First-principles data

crystal; space group; system; functional; remark; result
cubic In4Sb3P; P-43m, no. 215; -; HSE06; -; calculated bandgap 0.35 eV
TiMnCoSn; F-43m; -; HSE06; -; atomic volume 13.5 Å3/atom
rhombohedral Ge3Sn3C2; R3m, no. 160; -; MACE-MPA-0 (machine-learned potential); -; atomic volume 20.5 Å3/atom
tetragonal calcium lead sulfide Ca3PbS4; P4/mmm, no. 123; -; mBJ; -; direction-averaged hole mass m_h (harmonic mean) 0.229 m_e
hexagonal HgCdSSe; P6_3mc, no. 186; -; PET-OMat-S (machine-learned potential); -; lowest optical phonon frequency at Γ (imaginary shown as negative) 20.57 1/cm
InGaS2Se; Cm; +0.75% biaxial strain in the (001) plane; r²SCAN; -; atomic volume 25.5 Å3/atom
CsMg3ZnPAs2; Pmm2; -; HSE06; -; calculated bandgap 1.79 eV
tetragonal thallium cadmium tin telluride Tl2CdSnTe4; I-42m, no. 121; -; SOGGA11; -; calculated E_g^dir 0.692 eV
tetragonal intermetallic YMn2Ga2; I4/mmm, no. 139; -; PET-OMat-S (machine-learned potential); not the ground state; "elastic stiffness constant C44 61.14 GPa; Poisson's ratio from the Hill-averaged bulk and shear moduli 0.291"
Yb2AgPtSb2; P-4m2; -; r²SCAN; doubtful; "electronic DOS in a window of about ±0.4 eV centered on the Fermi energy 5.309 states/eV per atom; formation energy referenced to the F-43m phases of YbPtSb and YbAgSb -12.47 meV/atom"
V2AlC MAX phase; P6_3/mmc, no. 194; uniaxial [1-100] strain of +1.5%; r²SCAN; -; lowest optical phonon frequency at Γ (imaginary shown as negative) 111.3 1/cm
tetragonal cadmium sulfide CdS; I4/m, no. 87; -; CAM-B3LYP; -; lowest optical phonon frequency at Γ (imaginary shown as negative) 39.71 1/cm
monoclinic lanthanum aluminum selenide LaAlSe2; P2_1, no. 4; -; HSE06; -; lowest optical phonon frequency at Γ (imaginary shown as negative) 78.04 1/cm
monoclinic SrPbMgO2ICl; Cm, no. 8; -; r²SCAN; -; formation enthalpy -2.16 eV atom⁻¹
orthorhombic intermetallic CaLaCoCu; Amm2, no. 38; -; GGA-PBEsol; -; incompressibility 51 GPa
trigonal Zn4SSe3; P3m1, no. 156; P = 3 GPa; HSE06; -; atomic volume 21.4 Å3/atom